First-principles data

According to PBEsol on HSE06 geometries, a defect pair of interstitial C and Sb on a lattice site in elemental silicon-I (charge 0, spin 1/2, about Cs symmetry, nucleus: Si with 1 C at 1.77 Å, 2 Si at 2.31 Å and 1 Sb at 2.67 Å, 2.74 Å from the atom with the most spin) (remark: the isotropic part lacks core polarization) has an isotropic ²⁹Si hyperfine coupling a of -26.3 MHz and an axial ²⁹Si hyperfine coupling b (A∥ = a + 2b) of 0.41 MHz.
According to DFT-HSE06, F on C's site in 4H-SiC [P63mc] (4H polytype, charge 0, spin 1/2, on the quasi-cubic site of C, about Cs symmetry, nucleus: Si with 4 C at 1.87 to 1.89 Å, 3.33 Å from the atom with the most spin) (remark: the isotropic part lacks core polarization) has an isotropic ²⁹Si hyperfine coupling a of -41.4 MHz and an axial ²⁹Si hyperfine coupling b (A∥ = a + 2b) of -3.64 MHz.
According to r2SCAN on HSE06 geometries, a defect pair of interstitial H and Ga replacing Si in α-quartz silicon(IV) oxide [P3221] (charge +1, spin 1/2, about C1 symmetry, nucleus: Si with 4 O at 1.58 to 1.70 Å, 1.7 Å from the atom with the most spin) (remark: HSE06, which gave the structure, may spread the hole too far; the isotropic part lacks core polarization) has an isotropic ²⁹Si hyperfine coupling a of 28.0 MHz and an axial ²⁹Si hyperfine coupling b (A∥ = a + 2b) of 0.42 MHz.
According to DFT-HSE06, Mn on Si's site in beta-Si3N4 [P63/m] (charge -2, spin 5/2, about Cs symmetry, nucleus: Si with 4 N at 1.64 to 1.75 Å, 2.94 Å from the atom with the most spin, mean of 3 alike) (remark: the isotropic part lacks core polarization) has an isotropic ²⁹Si hyperfine coupling a of -3.46 MHz and an axial ²⁹Si hyperfine coupling b (A∥ = a + 2b) of -0.52 MHz.
At the r2SCAN on HSE06 geometries level, an O vacancy in sinoite (disilicon dinitride oxide) (charge -1, spin 1/2, about C1 symmetry, nucleus: Si with 1 O at 1.64 Å and 3 N at 1.72 to 1.74 Å, 3.18 Å from the atom with the most spin) (remark: the isotropic part lacks core polarization) shows an isotropic ²⁹Si hyperfine coupling a of -64.9 MHz and an axial ²⁹Si hyperfine coupling b (A∥ = a + 2b) of -2.26 MHz.